First-principles data

monoclinic Ir5Co3Nb4 in P2/m, monoclinic
functional: PBEsol
remark: doubtful: the cell and its end members may not have kept one structure
energy of mixing ΔE_mix (reference states: NbCo2 and NbIr2, both in space group Fd-3m): -80.54 meV/atom

monoclinic Ir3Co5Nb4 in P2/m, monoclinic
functional: r2SCAN
remark: doubtful: the cell and its end members may not have kept one structure
energy of mixing ΔE_mix (reference states: NbCo2 and NbIr2, both in space group Fd-3m): -164.6 meV/atom

monoclinic Ir3CoNb2 in C2/m, monoclinic
functional: r2SCAN
remark: doubtful: the cell and its end members may not have kept one structure
energy of mixing ΔE_mix (reference states: NbCo2 and NbIr2, both in space group Fd-3m): -112.7 meV/atom